## NaTbO₂ [I4₁/amd, No. 141], (001) plane strained biaxially by +0.5%
PBEsol results
magnetization M: 1.50 μ_B/atom